Calculated properties

[r2SCANh] La3Se4 in I-43d: magnetic moment = 0.00 μB/atom
[BEEF-vdW] triclinic copper tungstate in P-1 (remark: in its own antiferromagnetic order): magnetic moment = 0.00 μB/atom
[HSE06] Sc5Sn3 in P63/mcm: magnetic moment = 0.00 μB/atom
[HSE06+D3] MnGeP2 in I-42d (remark: D3 may have made this false): calculated direct gap Eg^dir = 2.33 eV